Calculated properties

HSE06 run on RbLi₂H₃ (space group #164), Mg dopant on a Li site, 1 in 8 finished: computed widest gap near the Fermi level = 3.333 eV, computed gap between filled and empty levels = 0.000 eV
PET-OMAD-S+D3(BJ) (machine-learned potential) run on Bi₂Te₂S (space group #166), ultrathin sheet, 1 layer (remark: without LO-TO splitting) finished: top optical phonon = 261 cm-1
PBE run on iridium monosilicide (IrSi) (space group #198) (remark: doubtful: it includes the strain energy of another functional's geometry) finished: energy of formation = -0.55 eV/atom; vs measured: IrSi (Pnma): formation enthalpy = -128 kJ/mol (298 K)
LDA run on ZnCdAl₄O₈ (space group #216) finished: mean electron mass = 0.32 m_e
revPBE run on Cu₃Zn₃P₄ (space group #215) finished: density of states within about 0.4 eV of the Fermi level = 0.410 states/eV per atom
WC run on Heusler Ru₂FeSn finished: computed band gap = 0.00 eV
r2SCAN+D3(BJ) run on Hf₂ZrS₃Se₃ (space group #156), Nb dopant on a Hf site (site 2 of 2), 12.5% Nb finished: computed widest gap near the Fermi level = 0.308 eV, computed gap between filled and empty levels = 0.000 eV
PBE run on ZrTi2N3 (space group Immm) finished: lattice constant a = 3.093 Å, lattice constant b = 4.390 Å, lattice constant c = 9.288 Å, density = 6.030 g/cm³, mean distance to the nearest neighbour = 2.140 Å, shortest distance between two atoms = 2.113 Å